When intermetallic MgLaAuAl (space group F-43m) is calculated with revPBE (remark: without LO-TO splitting), the highest optical phonon frequency at Γ is 224 1/cm. We ran MACE-MPA-0 (machine-learned potential) on Al2NP (space group P3m1) (remark: without LO-TO splitting) and found that its highest optical phonon frequency at Γ is 642 1/cm.